Calculated properties

312 MAX phase Ti3C2Ge (at 4.5 GPa) was studied in PBE, where its density of states within about 0.4 eV of the Fermi level equals 0.309 states/eV per atom.